Computed values

At the WC level, MgSbSe₂Br(110) (C2/m) (d_slab = 11.3 Å) (remark: doubtful: it includes the strain energy of another functional's geometry) shows a surface energy of 0.31 J/m2.